Calculated properties

crystal  space group  method  net magnetic moment [μB/atom]
Sb(NH2)S  Immm  optB86b-vdW  0.00
Ti₃LaBaRbO₉  Cm, No. 8  DFT (PBEsol)  0.00
IrRh₄Sc  C2/m, No. 12  DFT (PBEsol)  0.00
NaLi₂CN₅  P1̄, No. 2  r2SCAN+rVV10  0.00
NiYP  P6₃/mmc, No. 194  r2SCAN meta-GGA  0.00
Tl₂CdSb  P4/nmm, No. 129  r2SCAN meta-GGA  0.00
anticotunnite Li₂S  -  r2SCAN+D4  0.00
Zn₂NCl  I4̄2d, No. 122  r2SCAN meta-GGA  0.00
HgCs₂I₄  P2₁/m, No. 11  r2SCAN meta-GGA  0.00
YLa₂S₄  I4̄2d, No. 122  r2SCAN meta-GGA  0.00
Al₃Mn₂Th  P6/mmm, No. 191  DFT (PBE)  0.00
Tc₂MoSi  Fm3̄m, No. 225  DFT (PBE)  0.00
NbBi₂LiO₆  R3, No. 146  r2SCAN meta-GGA  0.00
Be₂Tc  P6₃/mmc, No. 194  r2SCAN meta-GGA  0.00
MgSrC  Pnma, No. 62  r2SCAN+rVV10  0.00
ScZrH6  Pm-3  r2SCAN meta-GGA  0.00